{"compound": "amorphous InGaZnO4 (cooled at 3 K/ps)", "system": "Zn atom (bonded to 4 O; 3.51 Å from the defect) at an O vacancy (charge +2; the missing O was bonded to 1 In and 2 Ga; nearest metals Ga at 2.4 Å, Zn at 2.7 Å, Ga at 2.7 Å, In at 2.8 Å and Zn at 2.8 Å)", "method": "r2SCAN meta-GGA", "remark": "not checked against measurements; a learned potential made the glass; without the cell's charged background, about 0.2 eV higher per unit of positive charge; with the core hole its sign may differ", "initial-state chemical shift of the Zn 1s binding energy from its mean in the defect-free film [eV]": 0.30, "Zn 1s binding energy shift in the initial-state approximation, relative to the same atom without the defect [eV]": 0.09}